Simulation summary

Compound	Symmetry	System	Method	Remark	Result
Pb2Sn4SSe5	Cm	-	r2SCAN	-	calculated lowest direct bandgap 0.226 eV
SrTbMn4O7	Cc	-	PBE+U	-	atomic volume 14.3 A^3/atom
Al2NCl	Pmn2_1, #31	-	rev-vdW-DF2	-	enthalpy of formation -0.96 eV per atom
ZrSiC2	P63mc	-2% biaxial strain in the (10-10) plane	PBEsol	doubtful: the k-points may have missed a band edge, or a crossing of bands	CBM effective mass 0.22 m0
HfO2	-	two-dimensional structure	LDA	-	valence band maximum below the vacuum level 8.24 eV
Cu2HgBr4	I-42m, #121	-	PBEsol	without LO-TO splitting	ω_max(Γ) 176 cm⁻¹
Ga2AlAs3	Cm, #8	-1% strain applied along the [100] axis	HSE06@PBE	-	calculated lowest direct bandgap 1.148 eV
CaBe2Ge2-type LaNi2As2	-	(001) biaxial strain, ε = -2.4%	PET-OMat-S (machine-learned potential)	-	atomic volume 16.8 A^3/atom